DFT results

[DFT-PBEsol] Al2CuAgS4 (I-42m) (remark: doubtful): mean electronic dielectric constant ε∞ = 6.510, n∞ (orientational average) = 2.551
[DFT-r2SCAN] WNbC (P3m1): bulk resistivity at room temperature = 12.2 μΩ-cm
[DFT-PBEsol] MnCr3Ta2 (R-3m): computed band gap = 0.00 eV
[DFT-r2SCAN] chalcopyrite MgGeAs2, at 2 GPa: length of lattice vector a = 5.910 Å, c-axis length = 10.95 Å, theoretical density = 4.287 g/cm^3, mean nearest-neighbor separation = 2.458 Å, avg. NN distance at the Mg site (4 neighbors) = 2.585 Å